First-principles data

1. Ti$_4$CdSnC$_2$ (P$\bar{6}$m2): LDA formation energy -0.73 eV/atom
2. Ta$_2$NbN$_3$ (R32): r²SCAN (remark: without LO-TO splitting) highest-frequency Γ mode without LO–TO splitting 589 cm⁻¹
3. RbTlF$_4$ (P4/mbm): LDA CBM effective mass 0.50 m₀
4. In3Ga2Sb5 (Cm): PET-MAD-S 1.6+D3(BJ) (machine-learned potential) formation energy -0.20 eV/atom
5. CuMg$_4$As$_3$ (P$\bar{6}$m2): vdW-DF-cx calculated energy band gap 0.00 eV
6. HfZrSi$_2$O$_8$ (Amm2): HSE06 calculated direct gap E$_g$,dir 4.841 eV
7. pyrochlore Cd$_2$Sb$_2$O$_7$: HSE06@PBE calculated energy band gap 2.13 eV
8. TiTaCo6 (P4/mmm): r²SCAN cell volume per atom 11.4 A^3/atom
9. PdTe$_2$ (Pbca), at p = 1 GPa: PET-MAD-S 1.6 (machine-learned potential) H − H$_{pyrite}$ 0.000 meV atom⁻¹
10. ZrSi$_5$N$_8$ (I$\bar{4}$), ε_[100] = -0.8%, uniaxial: WC calculated energy band gap 2.90 eV
11. Ga$_2$PAs (Ima2): GGA-PBEsol cell volume per atom 21.3 A^3/atom
12. paraelectric LiNbO$_3$, +1.5% (11$\bar{2}$0) biaxial strain, out-of-plane dimension fixed: GGA-PBE mean nearest-neighbour distance 2.008 Å, d$_{min}$(Nb–first shell) 2.002 Å, maximum distance from Nb to its first-shell neighbors 2.015 Å
13. Zr$_4$HfO$_{10}$ (R$\bar{3}$m): GGA-PBE (remark: doubtful: it includes the strain energy of another functional's geometry) formation energy -3.39 eV/atom
14. Ge2N2O (Cmc21): GGA-PBE calculated direct gap E$_g$,dir 2.659 eV
15. Mg$_4$InCrO$_7$ (P6$_3$/mmc): PBE+U net spin moment 0.23 μB/atom
16. YSc$_5$N$_6$ (Pmmm), -1.6% (001) biaxial strain: r²SCAN total energy per atom referenced to zero strain 9.754 meV atom⁻¹, mean in-plane stress (negative in compression) -7.911 GPa
17. H2ZnSO5 (P-1), -3.6% biaxial strain in the (100) plane, other dimensions held: r²SCAN mean nearest-neighbour distance 1.368 Å, d$_{min}$(Zn–first shell) 1.990 Å, maximum distance from Zn to its first-shell neighbors 2.186 Å
18. MnFeSe$_2$ (P$\bar{3}$m1), ε_[0001] = -2.4%, uniaxial: PET-OMat-S (machine-learned potential) total energy per atom referenced to zero strain 4.465 meV atom⁻¹, longitudinal stress in uniaxial tension (+) or compression (−) -3.730 GPa
19. MnSe$_2$ (Pa$\bar{3}$): vdW-DF-cx net spin moment 0.34 μB/atom; vs measured: MnSe2 (P-3m1): saturation moment per atom 1.3 μB (monolayer, film, approximate, MBE-grown on GaSe-seeded GaAs)
20. In6AlSb7 (R3): GGA-PBE cell volume per atom 35.5 A^3/atom
21. NbTaC$_2$ (R$\bar{3}$m): GGA-PBEsol (remark: without LO-TO splitting) highest-frequency Γ mode without LO–TO splitting 672 cm⁻¹
22. Ti$_2$ZrMoC$_4$ (C2/m): rSCAN electronic DOS in a window of about ±0.2 eV centered on the Fermi energy 0.329 states/eV per atom
23. HfZrS$_2$Se$_2$ (Pm), ε_[010] = +0.8%, uniaxial: PBE+D3(BJ) calculated direct gap E$_g$,dir 0.627 eV
24. zinc-blende LiF: GGA-PBEsol formation energy -2.92 eV/atom; vs measured: LiF (Fm-3m): formation enthalpy -3.1563 eV/atom (298 K)